Simulation summary

[SevenNet-0 (machine-learned potential)] TlZnCsF4 (space group I4mm), +2% strain applied along the [001] axis: average volume per atom = 19.6 Å³ per atom
[GGA-PBEsol] Rh2MgBaN2 (space group P4/mmm): near-Fermi-level density of states (DOS, window half-width ≈ 0.2 eV) = 0.394 states/eV per atom, Hill shear modulus = 36.26 GPa, modulus of elasticity (Hill average) = 97.10 GPa, c11 = 127.1 GPa, c12 = 34.68 GPa, c13 = 44.95 GPa
[r²SCAN] WMoGe4 (space group P4/mmm): cell parameter a = 3.322 angstrom, lattice constant c = 8.182 angstrom, ρ = 10.49 g/cc, average distance from each atom to its closest neighbor = 2.665 angstrom, average distance from Ge to its 10 nearest neighbors = 2.723 angstrom
[TM] InSc2Y3N6 (space group C2/m) (remark: doubtful): electron effective mass m* = 0.31 m_e
[DFT-LDA] Mg8SeSTe6 (space group Pm): E_f = -0.97 eV/atom
[r2SCAN+rVV10] Al2NbNi (space group P4/mmm): average volume per atom = 14.3 Å³ per atom
[GGA-PBEsol] Ba2SbBr (space group R-3m) (remark: doubtful): ε∞ (isotropic average) = 7.358, directionally averaged lattice thermal conductivity κL at 300 K = 1.186 W m⁻¹ K⁻¹, in-plane (⊥ c) lattice thermal conductivity at 300 K = 1.408 W m⁻¹ K⁻¹, c-axis lattice thermal conductivity at 300 K = 0.742 W m⁻¹ K⁻¹, mean κ_lat of the monoisotopic crystal at T = 300 K = 1.189 W m⁻¹ K⁻¹, static refractive index n(0) averaged over directions = 2.712
[GGA-PBEsol] PdSO4 (space group C2/c): average volume per atom = 14.5 Å³ per atom
[HSE] Li2H4O2BrI (space group Pmm2): computed energy gap = 4.94 eV
[PET-OMAD-S (machine-learned potential)] Pb2Hf (space group P21/m): average volume per atom = 24.5 Å³ per atom
[DFT-LDA] MoPt3Al2 (space group P4/mmm), on the lattice of MoRu3Al2: net magnetic moment μ = 0.00 μ_B/atom
[GGA-PBEsol] Rb2K2Na4SeS3 (space group I4mm): electron effective mass m* = 0.27 m_e
[GGA-PBEsol] AuAg3CsRbSb2 (space group Cm): average volume per atom = 36.5 Å³ per atom
[GGA-PBEsol] InCuSb (space group P21/m): near-Fermi-level density of states (DOS, window half-width ≈ 0.2 eV) = 0.409 states/eV per atom, Hill shear modulus = 12.38 GPa, modulus of elasticity (Hill average) = 34.65 GPa, intraband plasma frequency ωp (isotropic average) = 6.367 eV, (ρλ)_avg over directions = 12.07 10⁻¹⁶ Ω m², Poisson's ratio (Hill) = 0.400
[Stillinger-Weber (force field)] Cd7ZnSe8 (space group P3m1): lowest optical phonon frequency at Γ (imaginary shown as negative) = 24.69 1/cm
[GGA-PBEsol] IrPbKH6 (space group P3m1): K0 = 19 GPa